Computed values

Neutral antisite arsenic on the gallium sublattice in GaBAs<sub>2</sub> (R3m, rhombohedral) (28-atom cell, chemical potentials of the pure elements) was studied in DFT (r2SCAN), where its defect formation enthalpy ΔH<sub>f</sub> equals 2.38 eV.
Within DFT (r2SCAN), F(i)^{0} in rhodochrosite (CMnO3) (R-3c) (40-atom cell, μi = μi(pure element)) is found to have a defect formation enthalpy ΔH<sub>f</sub> of -0.75 eV.
A neutral bismuth-site vacancy in Sr<sub>4</sub>Bi<sub>3</sub> (I-43d, cubic) (28-atom host supercell, Bi-rich regime) was studied in DFT (LDA), where its defect formation enthalpy ΔH<sub>f</sub> equals 0.87 eV.
A neutral silicon-site vacancy (site 1 of 8) in ordered Si<sub>0.5</sub>Ge<sub>0.5</sub> (P2<sub>1</sub>, monoclinic) (32-atom host supercell, Ge-rich regime) was studied in DFT (LDA) (remark: doubtful: it includes the strain energy of another functional's geometry), where its defect formation enthalpy ΔH<sub>f</sub> equals 3.52 eV.
A neutral Ge vacancy (site 2 of 2) in GeSi2N4 (Pm) (28-atom cell, from the pure elements) was studied in r2SCAN+D3(BJ) (remark: doubtful: it includes the strain energy of another functional's geometry), where its defect formation enthalpy ΔH<sub>f</sub> equals 9.44 eV.
A neutral silicon-site vacancy (site 3 of 3) in Ge<sub>2</sub>Si<sub>3</sub>C<sub>3</sub>Sn<sub>2</sub> (Cm, monoclinic) (30-atom cell, chemical potentials of the pure elements) was studied in MACE-MPA-0 (machine-learned potential), where its defect formation enthalpy ΔH<sub>f</sub> equals 0.46 eV.
The neutral oxygen interstitial in Al (27-atom cell, chemical potentials of the pure elements) was studied in DFT (PBE), where its defect formation enthalpy ΔH<sub>f</sub> equals -3.43 eV.
A neutral cadmium-site vacancy in ordered Mg<sub>0.25</sub>Cd<sub>0.25</sub>Zn<sub>0.5</sub>S (P3m1, trigonal) (+1.5% biaxial (0001) strain, 32-atom supercell, elemental reference states) was studied in SevenNet-0+D3(BJ) (machine-learned potential), where its defect formation enthalpy ΔH<sub>f</sub> equals 3.13 eV.
Within DFT (PBE), a neutral oxygen-site vacancy (site 5 of 6) in SnSiGeO<sub>6</sub> (P1, triclinic) (27-atom cell, chemical potentials of the pure elements) is found to have a defect formation enthalpy ΔH<sub>f</sub> of 2.56 eV.
A neutral nitrogen interstitial in ordered Sc<sub>0.75</sub>In<sub>0.25</sub>N (I4/mmm, tetragonal) (32-atom cell, chemical potentials of the pure elements) was studied in DFT (LDA) (remark: doubtful: it includes the strain energy of another functional's geometry), where its defect formation enthalpy ΔH<sub>f</sub> equals 2.27 eV.
A neutral Lu vacancy in LuF3 (P-3c1) (24-atom cell, F-rich) was studied in revPBE+D3(BJ) (remark: doubtful: it includes the strain energy of another functional's geometry), where its defect formation enthalpy ΔH<sub>f</sub> equals 2.37 eV.
A neutral carbon-site vacancy in HfZr<sub>2</sub>CN<sub>2</sub> (Immm, orthorhombic) (30-atom cell, chemical potentials of the pure elements) was studied in DFT (PBE), where its defect formation enthalpy ΔH<sub>f</sub> equals 1.74 eV.
A neutral boron interstitial in BN (P-6m2, hexagonal) (48-atom host supercell, N-rich regime) was studied in optB86b-vdW (remark: doubtful: it includes the strain energy of another functional's geometry), where its defect formation enthalpy ΔH<sub>f</sub> equals 8.60 eV.
A neutral hafnium-site vacancy in HfN (P6<sub>3</sub>/mmc, hexagonal) (36-atom host supercell, Hf-rich regime) was studied in DFT (PBEsol), where its defect formation enthalpy ΔH<sub>f</sub> equals 4.01 eV.
A neutral calcium-site vacancy in insoluble anhydrite (CaSO<sub>4</sub>) (48-atom cell, chemical potentials of the pure elements) was studied in MACE-MPA-0 (machine-learned potential), where its defect formation enthalpy ΔH<sub>f</sub> equals 8.99 eV.
Within BLYP, neutral antisite indium on the aluminum sublattice in InGa<sub>2</sub>Al<sub>3</sub>P<sub>6</sub> (P31m, trigonal) (36-atom cell, chemical potentials of the pure elements) (remark: doubtful: it includes the strain energy of another functional's geometry) is found to have a defect formation enthalpy ΔH<sub>f</sub> of 1.59 eV.